DFT results

* BaTe3 in P-421m, self-trapped electron: r2SCAN+rVV10 (remark: no self-trapped carrier was found) trapping energy 0.00 eV
* CuPt-ordered In<sub>2</sub>AsP, small electron polaron: r2SCAN+rVV10 (remark: no self-trapped carrier was found) trapping energy 0.00 eV
* Li<sub>2</sub>SrGeS<sub>4</sub> in I-42m, no. 121, small electron polaron: r²SCAN (remark: no self-trapped carrier was found) trapping energy 0.00 eV
* CuNbO<sub>3</sub> in P2<sub>1</sub>/c, no. 14, hole trapped by its own lattice distortion: r²SCAN trapping energy 0.27 eV, level above valence band 0.74 eV, distortion energy 0.47 eV
* Mg<sub>2</sub>GeSiN<sub>4</sub> in Pmn2<sub>1</sub>, no. 31, hole trapped by its own lattice distortion: r²SCAN trapping energy 0.25 eV, level above valence band 0.79 eV, distortion energy 0.54 eV
* CuGaTeSe in Cc, no. 9, small electron polaron: r2SCAN+rVV10 (remark: no self-trapped carrier was found) trapping energy 0.00 eV
* β-zinc oxalate, hole trapped by its own lattice distortion: r²SCAN trapping energy 0.66 eV, level above valence band 2.56 eV, distortion energy 1.90 eV, hopping barrier 0.54 eV
* Ga<sub>2</sub>SiSe in I-42d, no. 122, hole trapped by its own lattice distortion: r²SCAN (remark: no self-trapped carrier was found) trapping energy 0.00 eV